DFT results

PBEsol on rescaled r²SCAN geometries predicts that an additional B atom in a-WN (mean over cells, without zero-point energy) (remark: not checked against measurements; a most stable site has a host atom moved to another place, and a lower one may have been missed; a learned potential made the glass) has a solution energy per atom at the lowest-energy site, referenced to α-rhombohedral B of -1.19 eV.

RPBE on rescaled r²SCAN geometries gives an additional O atom in a-WN (in one cell, at the most stable site, with nearby atoms W 1.96, W 1.99, W 2.02 Å away, without zero-point energy) (remark: not checked against measurements; a most stable site has a host atom moved to another place, and a lower one may have been missed; a learned potential made the glass) an energy change per atom on dissolving from triplet O2 gas into the most stable site of -2.46 eV.

PBEsol on rescaled r²SCAN geometries predicts that an additional Br atom in a-WN (in one cell, at the most stable site, with nearby atoms W 2.62, W 2.65, N 2.77, N 2.97, W 2.99, W 3.03, W 3.06, W 3.10, W 3.26, W 3.27 Å away, without zero-point energy) (remark: not checked against measurements; the glass itself settled at a site, which makes this unsure; a most stable site has a host atom moved to another place, and a lower one may have been missed; a learned potential made the glass) has a ΔE_sol per atom from Br2(g) at the lowest-energy site of -0.57 eV.

r2SCAN meta-GGA gives an extra Cl atom in amorphous Al60Ti40 (in one cell, at the most stable site, with nearby atoms Ti 2.42, Ti 2.45, Ti 2.45, Ti 2.50 Å away, without zero-point energy) (remark: not checked against measurements; a site's energy may be too low, if the glass itself settled; a most stable site has a host atom moved to another place, and a lower one may have been missed; a learned potential made the glass) a ΔE_sol per atom from Cl2(g) at the lowest-energy site of -0.69 eV.